Q: What does r²SCAN+rVV10, with faces that a learned potential relaxed and DFT didn't give for BaLa₂Ga₅ (R3̄m, rhombohedral)?
A: The energy of formation of a 5 nm nanocrystal based on surface slabs optimised with an ML potential instead of DFT is -0.557 eV/atom.

Task: estimate the DFT (r2SCAN) result for Ta2Re5GeB2 (P4/mbm).
Answer: magnetic moment 0.00 Bohr magnetons per atom

Q: What does r²SCAN+rVV10 give for Co20TaSe42 (R-3)?
A: The magnetic moment is 0.00 Bohr magnetons per atom.

Task: estimate the r²SCAN+rVV10 result for In₃SeS₂ (Cmcm, orthorhombic).
Answer: bulk modulus B0 30 GPa

Task: estimate the r²SCAN, without spin-orbit coupling, at 300 K result for IrSiS (P2₁/c, monoclinic).
Answer: conduction-band density of states effective mass 2.52 m_e and valence-band DOS effective mass 1.07 m_e

Q: What does r²SCAN+U+rVV10 give for Cu(NO3)2 (P41212)?
A: The density ρ is 2.97 g/cm³ and the E_compound − E_competing phases is -71 meV atom⁻¹.

Q: What does hybrid DFT (HSE06) give for HfZrN2IBr (P2)?
A: The calculated lowest direct bandgap is 2.94 eV.

Q: What does DFT (r2SCAN) give for the (10-11) surface of GdGa2 (P6/mmm)?
A: The workfunction is 3.96 eV.

Q: What does r²SCAN+U+rVV10 give for LiCa₂Mg₁₂Ni₄AlO₂₀ (Cm, monoclinic)?
A: The density ρ is 4.21 g/cm³ and the E_compound − E_competing phases is 63 meV atom⁻¹.

Q: What does DFT (r2SCAN) give for EuAl3 (P63/mmc)?
A: The atomic volume is 20.5 A^3/atom.

Task: estimate the DFT (r2SCAN) result for Pt3Sb (Pm-3m).
Answer: magnetic moment 0.00 Bohr magnetons per atom

Task: estimate the DFT (r2SCAN) result for a (110)-oriented V₅S₄ surface (I4/m, tetragonal).
Answer: molecular N₂ adsorption energy (DFT, r2SCAN) -0.65 eV

Task: estimate the DFT (r2SCAN) result for MnCo3Al2 (P4/mmm).
Answer: highest magnetic moment on any atom 3.17 μB, spontaneous magnetization 0.00 T, modulus of the electron spin polarization P(EF) 0.00 % and magnetic energy difference ΔE = E_other − EFM (lowest-energy other order) -5 meV per magnetic atom

Q: What does DFT (r2SCAN) give for SrCaO₂ (I4̄2d, tetragonal)?
A: The density ρ is 3.39 g/cm³, the E_compound − E_competing phases is 233 meV atom⁻¹ and the cohesive energy is 5.25 eV/atom.

Task: estimate the DFT (r2SCAN) result for Ba4WN4 (C2/c).
Answer: ΔEf -0.91 eV/atom

Task: estimate the DFT (r2SCAN) result for Sr3La2Te2O12 (P21/c).
Answer: ΔEf -2.62 eV/atom